First-principles data

r2SCAN gives V₉Nb₂ in C2/m (at a pressure of 9 GPa) a theoretical band-gap energy of 0.00 eV.

PET-OMat-S (machine-learned potential) predicts that NiAuIn₄ in P4/mmm has a compression modulus of 60 GPa.

PBEsol predicts that Y2CoMnCSi2 in Cm (-3% uniaxial strain along [001], other dimensions held) has an average DOS within approximately ±0.2 eV of the Fermi level of 0.422 states/eV per atom, a total energy per atom referenced to zero strain of 9.944 meV/atom and a tension-positive uniaxial stress of -7.362 GPa.

PBEsol predicts that RbIn2GaI4 in P2/m has a compression modulus of 17 GPa.

r2SCAN predicts that YRu₂Cu₃ in P6/mmm has a second-order elastic constant C33 of 299.1 GPa, a second-order elastic constant C44 of 65.22 GPa, a Hill-averaged Poisson ratio of 0.332, a longitudinal sound speed in the polycrystalline material of 5.218 km s⁻¹, a transverse wave speed c_T in a polycrystalline solid of 2.614 km s⁻¹ and a Debye temperature from elastic constants of 352.3 K.

AM05 gives TiAg2Al in Fm-3m a second-order elastic constant C44 of 89.51 GPa and a Hill-averaged Poisson ratio of 0.362.

rev-vdW-DF2 gives MnRuBr₆ in C2/m an atomic volume of 26.2 Å³/atom.

PET-MAD-S 1.6 (machine-learned potential) gives BeAg₂SnS₄ in I-42m (remark: without LO-TO splitting) a highest phonon wavenumber at q = 0 (without LO–TO splitting) of 560 cm⁻¹.